Within ωB97X-D3(BJ), gaseous [(ZnCl2)2]⁻ (doublet, rearranged, anion of: zinc dichloride dimer) is found to have a ZPE correction of 0.139 eV, a smallest harmonic wavenumber of 70 cm^-1 and a highest harmonic vibrational frequency of 377 cm^-1.
gaseous SnMe3Et (name: ethyltrimethyltin) was studied in ωB97X-D3(BJ), where its ZPE correction equals 4.724 eV.